Simulation summary

Compound	Case	Theory	Remark	Enthalpy of the singlet transition state relative to the separated reactants at 298 K [kJ mol⁻¹]
gas-phase reaction Si(CH3)3(N(CH3)2) + Si(NH2)(OSiH3)3 → Si(CH3)3(NHSi(OSiH3)3) + HN(CH3)2	second reactant: a molecular model of an amino group on oxide; surface modeled: silicon oxynitride	r²SCAN-D4//ωB97X-D3(BJ)	not checked against measurements	94.7